DFT results

Q: What does LDA on r2SCAN+rVV10 geometries give for a slab model of the tetragonal ZrO2 (112) surface (P42/nmc, free-standing, 12 cation layers) (indexed on a 3.6 × 3.6 × 5.2 Å cell, bare) (remark: not checked against measurements)?
A: The E_surf (mean of both faces) is 1.83 J m⁻², the ΔE vs. bulk monoclinic (P21/c) is 407.0 meV per cation, the energy of the parent bulk crystal relative to the bulk monoclinic (P21/c) phase is 54.7 meV per cation and the vacuum-level difference ΔE_vac between the two sides (absolute value) is 0.00 eV.

Task: estimate the r2SCAN+rVV10 result for a vacuum-separated Hf0.5Zr0.5O2 (010) slab containing 6 cation planes and constructed from the non-centrosymmetric orthorhombic structure (space group Pca2_1) (polar axis c, Hf and Zr in alternate planes, with 1 × (3 O replaced by 2 N) on each face per 27 Å² cell) (remark: not checked against measurements).
Answer: E_surf (mean of both faces, relative to the crystal and free NH3 and H2O at 0 K) 5.30 J m⁻², E_rel w.r.t. bulk monoclinic P21/c, NH3(g) and H2O(g) at 0 K 1502.4 meV per cation, energy of the parent bulk crystal relative to the bulk monoclinic (P21/c) phase 38.7 meV per cation, net energy cost per swap of 3 O in the bare film for 2 N, supplied by NH3 with loss of H2O (negative if downhill) 5.133 eV, vacuum-level difference ΔE_vac between the two sides (absolute value) 1.37 eV and ionization energy shift with respect to the bare film (referenced to the bulk band edge, average of both faces) -0.99 eV

Task: estimate the r2SCAN+rVV10 result for a free-standing (110) film of 4 cation layers cut from polar orthorhombic (Pmn21) HfO2 (indexed on a 3.4 × 5.1 × 3.8 Å cell, bare) (remark: not checked against measurements).
Answer: E_surf (mean of both faces) 1.66 J m⁻², ΔE vs. bulk monoclinic (P21/c) 713.5 meV per cation, energy of the parent bulk crystal relative to the bulk monoclinic (P21/c) phase 109.9 meV per cation and vacuum-level difference ΔE_vac between the two sides (absolute value) 0.00 eV